Q: What does transition-state theory on HSE06-D3(BJ)//r2SCAN+rVV10 (no better than guessing on published processes) give for the initial uptake of (benzene)(1,3-cyclohexadiene)ruthenium with no inhibitor on a-WO$_3$ (4.1 OH/nm², model of W native oxide) vs. a-SiO$_2$ (4.1 OH/nm²) (precursor at 10 Pa) (remark: r2SCAN+rVV10 missed its lab check on sticking probabilities; first steps on ideal surfaces, not a film's selectivity; one patch of a glass that a learned potential made; the limits are for a further step that takes 1 s or no time; the slab has a lower form; this approach missed its lab check on selectivity; uptake on SiO2 may be too low; uptake on oxidised W may be too low)?
A: The lower bound on log10 of the oxidized W:SiO$_2$ uptake-rate ratio at 150 °C is -4.6, the lower bound on log10 of the oxidized W:SiO$_2$ uptake-rate ratio at 250 °C is -6.4, the lower bound on log10 of the oxidized W:SiO$_2$ uptake-rate ratio at 350 °C is -7.6, the upper bound of the log10 uptake-rate ratio of oxidised W to SiO$_2$ at 150 °C is 4.7, the upper bound of the log10 uptake-rate ratio of oxidised W to SiO$_2$ at 250 °C is 7.5 and the upper bound of the log10 uptake-rate ratio of oxidised W to SiO$_2$ at 350 °C is 9.3.

Task: estimate the HISS + transition-state theory with r2SCAN prefactors result for an O vacancy holding one H in amorphous In-Ga-Zn oxide (In:Ga:Zn = 2:3:1) (mean over sites) (remark: a learned potential made the glass; not checked against measurements; in r2SCAN it would probably ionise first at some sites).
Answer: lg(k/s⁻¹) for the lowest-barrier H jump from metal to metal at 100 °C in charge state +1 -5.0, lg(k/s⁻¹) for the lowest-barrier H jump from metal to metal at 250 °C in charge state +1 0.1 and lg(k/s⁻¹) for the lowest-barrier H jump from metal to metal at 400 °C in charge state +1 3.0

Q: What does r²SCAN give for Sc-doped monoclinic ZrO$_2$ (P21/c) with Sc on 6.25% of cation sites and charge-compensating vacancies on 1.56% of O sites (clamped to the polar phase's (001) plane at -2% biaxial strain, in its own lowest orientation, one quasi-random Zr30Sc2O63 cell) (remark: not checked against measurements)?
A: The pseudocubic lattice parameter, shortest axis is 4.969 Å, the intermediate pseudocubic lattice parameter is 5.171 Å and the pseudocubic long-axis length is 5.399 Å.

Task: estimate the optB88-vdW//rev-vdW-DF2 result for the reaction BH2Cl* → BH2* + Cl* on Ir(111) (remark: the same calculation in rev-vdW-DF2 missed its lab check; the barrier may be far too high, as the path may not begin at the reactant's lowest pose; further bonds break past the saddle).
Answer: E$_a$ from the adsorbed reactant 1.05 eV and transition-state level on the energy profile, with the gas-phase reactant as zero -0.86 eV

Task: estimate the harmonic transition-state theory on rev-vdW-DF2 result for the reaction Al(N(CH3)2)(EtCp)* → Al(EtCp)* + N(CH3)2* on Al/Ir-terminated IrAl(110) (remark: this method missed its lab check on barriers; the barrier may be far too high, as the path may not begin at the reactant's lowest pose).
Answer: log10 of the forward rate coefficient in s⁻¹ at 200 °C 1.5, log10 of the forward rate coefficient in s⁻¹ at 300 °C 3.6, log10 of the forward rate coefficient in s⁻¹ at 400 °C 5.0 and log10(k$_{rev}$/s⁻¹) at 300 °C, per site at unit coverages 6.4

Task: estimate the PBEsol result for polar orthorhombic ZrO$_2$ (space group Pca2_1) with 3.12% of the cations replaced by Sc and 3.12% by V (stress-free, one quasi-random Zr30ScVO64 cell, single domain, axis 1 the long one and 3 along the polarization as counted from fluorite) (remark: not checked against measurements).
Answer: d$_{33}$ -2.1 pm/V, d$_{31}$ -5.0 pm/V, d$_{32}$ -3.3 pm/V, d$_{15}$ -5.2 pm/V, d$_{24}$ 10.3 pm/V and effective piezoelectric coefficient d33,f of a clamped film along c -4.59 pm/V

Task: estimate the HSE06 (partly with r2SCAN force constants) + T-matrix and Boltzmann transport result for C on the O site (CO) in α-alumina (No. 167) (charge +4, C relaxed off the site, like an interstitial beside a vacancy, no free-carrier scattering, 1e20 defects/cm³, averaged over directions) (remark: the same calculation in r2SCAN missed its lab check on dopants that give free carriers; the defect's scattering is probably a little low).
Answer: k$_L$ (T = 200 K) 38.5 W m-1 K-1, k$_L$ (T = 400 K) 18.7 W m-1 K-1 and k$_L$ (T = 600 K) 13.3 W m-1 K-1

Task: estimate the HSE06 ΔSCF on r2SCAN+rVV10 geometries result for a C atom (bonded to 3 H and O; C-O 1.42 Å; one of 2 alike) of intact adsorbed Hf(OMe)4 on amorphous SiO$_2$ bearing 4.1 silicon-bound CH$_3$ groups per square nanometer (coverage 0.69 per nm²) (remark: its lab check passed, but had no case like this; one small patch, and a learned potential made the glass).
Answer: C 1s core ionization energy (relative to the vacuum level of the surface with no adsorbate, calibrated using one experimental peak) 290.76 eV

Q: What does r2SCAN+rVV10 give for polar o-HfO$_2$ with 6.25% of the cations replaced by Nd and 1.56% of the O sites left vacant as compensation ((111) film at 0% biaxial strain, one quasi-random Hf30Nd2O63 cell) (remark: not checked against measurements)?
A: The mean strain-clamped static permittivity, electronic plus ionic is 21.7, the ε$_⊥$ (static, normal to the film plane, fixed strain) is 21.6, the mean electronic dielectric constant is 4.70, the ε$_{11}$^S (static, a = long axis) is 19.2, the clamped static relative permittivity along b is 22.9 and the static dielectric constant along the polar c axis at fixed strain is 22.8.

Task: estimate the harmonic transition-state theory on r2SCAN+rVV10//rev-vdW-DF2 result for the reaction Si2H6* + Cl* → SiH3SiH2* + HCl* on Rh(111) precovered with 4.0 Cl per nm² (1.01 nm² cell) (remark: the same calculation in rev-vdW-DF2 missed its lab check on clean surfaces' barriers; an adsorbed state may be short-lived; a bond is so stretched that an adsorbate may be little more than its pieces; the path may rise further; only an estimate, as no saddle converged; the slab's lower magnetic state isn't used; further bonds break past the saddle).
Answer: log10(k$_{rev}$/s⁻¹) at 300 °C, per site at unit coverages -10.1

Task: estimate the r²SCAN result for the 14 non-hydroxyl O atoms (those within 4 Å of the defect) at interstitial H (charge +1; as a hydroxyl; nearest metals Zn at 2.3 Å, Zn at 2.5 Å, Ga at 2.5 Å, In at 2.9 Å and Ga at 3.0 Å) in amorphous In-Ga-Zn-O (In:Ga:Zn = 1:1:2) (remark: not checked against measurements; a learned potential made the glass; without the cell's charged background, about 0.2 eV higher per unit of positive charge).
Answer: average initial-state O 1s BE shift vs. the same atoms in the defect-free cell 0.16 eV

Task: estimate the rev-vdW-DF2 result for Ga in place of one Ta atom 1.2 Å below the Si-terminated TaSi2(10-12) surface (Ga relaxes off the site) (remark: this method missed its lab check on pure metals).
Answer: substitution energy E$_{sub}$ with GaH$_3$ gas minus 3/2 H$_2$ as the Ga reservoir and solid Ta as the Ta reservoir 0.13 eV and segregation energy E$_{seg}$ with respect to the same type of site at a depth of 4.2 Å (negative if this site is favoured) -2.26 eV

Q: What does ωB97M-V/SMD//B3LYP-D4 give for the aqueous reaction of H$_3$PO$_4$ with Si(NH$_2$)F$_2$–N(SiH$_3$)$_2$ (a molecular model of silicon nitride) to cleave the Si–N linkage (3 further explicit waters, etchant at 1 mol/L, associative path) (remark: this method missed its lab check)?
A: The E$_{el}$(reactant complex) − E$_{el}$(separated reactants) is -35.0 kJ mol⁻¹, the ΔE$_{elec}$ of TS1 (Si–O formation, H transfer) vs. separated reactants is -35.5 kJ mol⁻¹, the relative electronic energy of the first intermediate (adduct, separated reactants = 0) is -47.3 kJ mol⁻¹, the electronic energy of TS2 (2 H transfers) relative to the separated reactants is -44.4 kJ mol⁻¹, the E$_{elec}$ rel. to isolated reactants (2nd intermediate, adduct) is -100.7 kJ mol⁻¹ and the E$_{elec}$ of the Si–O bond-forming transition state TS3 relative to the sum of the isolated reactant energies is -84.9 kJ mol⁻¹.

Task: estimate the r²SCAN result for molybdenum disilicide (MoSi$_2$) (No. 139) (C11b structure, under a constant hydrostatic pressure of 8 GPa, in tension along [001], other stresses relaxed, stress and strain counted from the hydrostatic state) (remark: past the first instability in r2SCAN).
Answer: min. Mo-Si distance at max. stress (neighbors defined at zero strain) 2.6 Å, length of the longest original Mo–Si bond at the stress maximum 3.21 Å, d$_{min}$(Si–Si) at peak stress (neighbor pairs of the unstrained lattice) 2.79 Å and d$_{max}$(Si–Si) at peak stress over the neighbour pairs of the undeformed lattice 2.88 Å

Task: estimate the r²SCAN result for an O atom (bonded to 2 Ga at 1.77 to 1.79 Å) in amorphous Ga-Zn-O with Ga:Zn = 5:1 (defect-free, quenched sample 1) (remark: such values missed their lab check; a learned potential made the glass).
Answer: C_Q(¹⁷O) 5.57 MHz and asymmetry parameter η of the electric field gradient tensor 0.55

Task: estimate the B3LYP-D4/C-PCM result for the second intermediate in the aqueous oxidation of the Ga-P bond of Ga(OH)2(H2O)-PH2 (a cluster model of GaP) by Br2 (3 further explicit waters, etchant at 1 mol/L, multistep oxidation; at this point: with the bond whole and no new group other than water on the metal after the oxidant has split).
Answer: r(Ga–P_leaving) 2.444 Å

Task: estimate the PBE0-D3(BJ)/SMD//B3LYP-D4 result for acid hydrolysis of the Si–N bond in the SiBN cluster model Si(NH$_2$)$_3$-NHBH$_2$ by aqueous H$_3$O⁺ (3 further explicit waters, etchant at 1 mol/L, an alternative to the lowest path found, associative path) (remark: this method missed its lab check; ωB97M-V's Si-N barriers are far below those from measured etch rates).
Answer: ΔG‡(25 °C, largest rise from reactants or any earlier minimum) 121.2 kJ mol⁻¹

Task: estimate the r²SCAN result for an In atom (bonded to 6 O at 2.05 to 2.47 Å) in amorphous In-Ga-Zn oxide (In:Ga:Zn = 3:1:1) (defect-free, quenched sample 1) (remark: such values missed their lab check, which had only other elements; a learned potential made the glass).
Answer: nuclear quadrupole interaction constant C_Q(¹¹⁵In) 290 MHz and asymmetry parameter η of the electric field gradient tensor 0.83

Task: estimate the HSE06 on r2SCAN geometries result for an O atom (neighbours Ga at 1.83 Å (which has 3 O), Ga at 1.86 Å (4 O), Zn at 2.07 Å (4 O); 2.69 Å from the defect) at an O vacancy (charge +1; the missing O was bonded to 3 Ga; nearest metals Ga at 1.6 Å, Ga at 1.9 Å, Ga at 2.2 Å, Zn at 3.4 Å and Ga at 3.5 Å) in amorphous Ga-Zn-O with Ga:Zn = 2:1 (remark: not checked against measurements; a learned potential made the glass; this form is never the stable one in HSE06).
Answer: ¹⁷O Fermi contact term -42.7 MHz, smallest-magnitude principal component of the oxygen-17 hyperfine interaction -27.1 MHz, ¹⁷O hyperfine coupling A$_{yy}$ (intermediate-magnitude principal value) -27.9 MHz and principal ¹⁷O hyperfine coupling constant of largest magnitude -73.0 MHz

Q: What does r²SCAN give for interstitial N (N$_\text{i}$) in aluminum nitride (AlN) (charge +1, Cs symmetry, local vibrational mode: the only one, mainly a stretch of N-N)?
A: The change in harmonic vibrational frequency on ¹⁵N labelling of the ¹⁴N atom of the defect is -25.7 1/cm and the harmonic mode shift Δν on ¹⁵N labelling of one ¹⁴N site 1.27 Å away from the defect N is -24.3 1/cm.

Q: What does scalar-relativistic r2SCAN give for a free pair of neutral beryllium and tin atoms (lowest electronic state found)?
A: The E(next) − E(lowest) for the electron configurations found at R = 1.4 Å is 0.17 eV, the E(next) − E(lowest) for the electron configurations found at R = 1.5 Å is 0.14 eV, the E(next) − E(lowest) for the electron configurations found at R = 1.6 Å is 0.46 eV, the E(next) − E(lowest) for the electron configurations found at R = 1.8 Å is 0.96 eV, the E(next) − E(lowest) for the electron configurations found at R = 2 Å is 0.96 eV and the E(next) − E(lowest) for the electron configurations found at R = 2.2 Å is 0.83 eV.

Task: estimate the HSE06 result for O interstitial in amorphous In-Zn-O (In:Zn = 5:1) (at a site where it rests at charge 0 as a peroxide ion, with O bonded to In at 2.26 Å, In at 2.33 Å, and O bonded to Zn at 2.06 Å, In at 2.29 Å, In at 2.36 Å, Fermi level at the conduction band minimum, against ½O2) (remark: a learned potential made the glass; not checked against measurements, and a related check on crystals missed; one site in one model).
Answer: ΔE$_f$ (charge 0) 0.37 eV and ΔE$_f$ (charge -2) -0.42 eV

Task: estimate the rev-vdW-DF2 result for an adlayer of acac on Ru(0001) (1.02 nm² cell, acac: acetylacetonate) (remark: not checked against measurements).
Answer: coverage-dependent average formation energy per adsorbate, θ = 1.0 nm⁻², relative to CH$_4$, H$_2$O and H$_2$ in the gas phase 3.55 eV, coverage-dependent average formation energy per adsorbate, θ = 2.0 nm⁻², relative to CH$_4$, H$_2$O and H$_2$ in the gas phase 3.58 eV, coverage-dependent average formation energy per adsorbate, θ = 2.9 nm⁻², relative to CH$_4$, H$_2$O and H$_2$ in the gas phase 3.94 eV, coverage-dependent average formation energy per adsorbate, θ = 3.9 nm⁻², relative to CH$_4$, H$_2$O and H$_2$ in the gas phase 4.34 eV and coverage-dependent average formation energy per adsorbate, θ = 4.9 nm⁻², relative to CH$_4$, H$_2$O and H$_2$ in the gas phase 4.72 eV

Q: What does r2SCAN+rVV10 give for the reaction SiH2(g) → SiH2* (addition to dangling bonds; one Si atom bonds to the bare site) at a bare C atom at a step's edge on 4H-SiC(0001) with single-bilayer steps and hydrogen passivation everywhere but the reaction site (a neighbouring C bears H, 2.62 nm² cell) (remark: a structure isn't fully relaxed)?
A: The zero-point energy correction to the reaction energy from the separated reactants to the product is 0.16 eV.

Task: estimate the RPBE ΔSCF on r2SCAN+rVV10 geometries result for a Si atom (bonded to H and N, and to 2 Ni of the surface) of intact adsorbed SiH3(NMe2) on bare NiAl(110) (coverage 1.08 per nm²) (remark: not checked against measurements).
Answer: core-level Si 2p3/2 binding-energy shift (relative to Si bonded to 3 H and N in gaseous SiH3(NMe2), after adding the adsorbate-free surface's work function) -1.35 eV

Q: What does r2SCAN-D4//PBE0-D3(BJ) give for the gas-phase reaction Cr(CO)5(PMe3) → Cr(CO)5 + PMe3 (remark: this method missed its lab check)?
A: The bond dissociation energy at 298 K (as an enthalpy) is 210.1 kJ mol⁻¹.

Task: estimate the PBE0-D3(BJ) result for gaseous CdCl.
Answer: Cd-Cl bond distance, center to ligand 2.355 Å, q(Cd) of the central atom, IAO 0.75 e and Bader charge of the central Cd atom 0.58 e

Task: estimate the rev-vdW-DF2 with spin-orbit coupling result for the 2D heterojunction of monolayer HfS$_2$ and polar α-In$_2$Se$_3$-structured monolayer Ga$_2$S$_3$ (1×1 on 1×1 cells, the polar layer strained to fit, the polar layer's dipole away from HfS2, which lies on its sixfold side) (remark: not checked against measurements).
Answer: Γ-point valence band edge referenced to the upper vacuum level -6.454 eV, layer-projected weight of the valence band maximum (VBM) on layer 1 from the bottom 0.00 %, layer-projected weight of the valence band maximum (VBM) on layer 2 from the bottom 100 %, CB edge position (M point) vs. top vacuum level -5.404 eV, share of the CBM partial charge density in layer 1 from the bottom 13 % and share of the CBM partial charge density in layer 2 from the bottom 87 %

Q: What does HSE06 on r2SCAN geometries give for an O atom (bonded to 2 Ga and 1 Zn; 2.73 Å from the defect) at an O vacancy holding two H (charge 0; as two H on metals; the missing O was bonded to 2 Ga and 1 Zn; nearest metals Ga at 1.7 Å, Zn at 2.0 Å, Ga at 2.0 Å, Ga at 3.1 Å and In at 3.4 Å) in amorphous In-Ga-Zn-O (In:Ga:Zn = 1:3:2) (remark: such values missed their lab check; a learned potential made the glass)?
A: The C_Q(¹⁷O) is 4.90 MHz.

Q: What does RPBE ΔSCF on r2SCAN+rVV10 geometries give for a surface Ni atom (bonded to H and 5 Si, and to Si of the adsorbate; 0.2 Å above the adsorbate-free surface's top heavy atom) beside reacted SiH3Cl (split into SiH3 (on Ni and Si) and Cl (on Si)) on bare NiSi(010), in the setting Pnma, whose b is the shortest axis (coverage 0.89 per nm²) (remark: its lab check passed, but had no case like this; the thin slab distorts; the surface is metastable, as it has a lower form; other products may be lower)?
A: The Ni 2p3/2 core-level shift with respect to the substrate line is -0.53 eV.

Q: What does r2SCAN ΔSCF on r2SCAN+rVV10 geometries give for a surface Mo atom (bonded to 10 Mo, and to 2 C of the adsorbate; 0.1 Å above the adsorbate-free surface's top heavy atom) beside reacted tricarbonyl(2,3-dimethylbutadiene)ruthenium (split into C8H10O2Ru (on Mo) and CO (on Mo)) on bare (110)-oriented molybdenum surface (coverage 0.89 per nm²) (remark: its lab check passed, but had no case like this; other products may be lower)?
A: The Mo 3d5/2 BE (vs. E$_F$, one-point calibration to experiment) is 227.66 eV, the Mo 3d5/2 core-level shift with respect to the substrate line is -0.23 eV, the Mo 3d5/2 CLS in the initial-state approximation, relative to the substrate peak is -0.26 eV and the Mo 3d5/2 final-state shift vs. the substrate line is 0.03 eV.

Task: estimate the r2SCAN+rVV10 result for wurtzite-structure AlN with an overall cation-site Sc fraction of 50% and the dopants placed only in every other basal plane (stress-free, Al24Sc24N48 cell, uniform polarization reversal through the layered hexagonal structure) (remark: not checked against measurements).
Answer: polarisation switching barrier 72.0 meV per formula unit and energy difference between the reversed and initial states at fixed dopant positions 0.0 meV per formula unit